First-principles data

## InTi$_3$S$_6$ [P-3m1]
r2SCAN+rVV10 results
field gradient Vzz (In): 11.3 ×10²¹ V/m²
field gradient's asymmetry (In): 0.00
quadrupole coupling size (In): 210 MHz
highest NQR line (In): 35.0 MHz

## C23H29O4P [P1]
r2SCAN+rVV10 results
field gradient Vzz (P): 5.68 ×10²¹ V/m²
field gradient's asymmetry (P): 0.37

## LaV$_2$Fe$_9$ [R-3m]
r²SCAN results
field gradient Vzz (La): -5.66 ×10²¹ V/m²
field gradient's asymmetry (La): 0.00
quadrupole coupling size (La): 28.2 MHz
highest NQR line (La): 6.04 MHz
field gradient Vzz (V): 0.26 ×10²¹ V/m²
field gradient's asymmetry (V): 0.00

## Sr$_{11}$InP$_9$ [Iba2]
r2SCAN+rVV10 results
field gradient Vzz (In): -4.60 ×10²¹ V/m²
field gradient's asymmetry (In): 0.34
quadrupole coupling size (In): 85.9 MHz
highest NQR line (In): 14.2 MHz

## La$_2$Ir$_3$AuAs$_4$ [P-4m2]
r²SCAN results
field gradient Vzz (La): 2.52 ×10²¹ V/m²
field gradient's asymmetry (La): 0.49
quadrupole coupling size (La): 12.6 MHz
highest NQR line (La): 2.62 MHz

## MoSnSb [Fddd]
r²SCAN results
field gradient Vzz (Mo): 5.35 ×10²¹ V/m²
field gradient's asymmetry (Mo): 0.88
quadrupole coupling size (Mo): 2.85 MHz
highest NQR line (Mo): 0.768 MHz
field gradient Vzz (Sn): 11.5 ×10²¹ V/m²
field gradient's asymmetry (Sn): 0.97

## Sr$_3$Pd$_2$Ag$_3$ [Cmcm]
r²SCAN results
field gradient Vzz (Pd): 4.00 ×10²¹ V/m²
field gradient's asymmetry (Pd): 0.48
quadrupole coupling size (Pd): 63.9 MHz
highest NQR line (Pd): 18.4 MHz

## SrTi$_2$As$_2$O [P4/mmm]
r²SCAN results
field gradient Vzz (O): -0.33 ×10²¹ V/m²
field gradient's asymmetry (O): 0.22
quadrupole coupling size (O): 0.202 MHz
highest NQR line (O): 0.060 MHz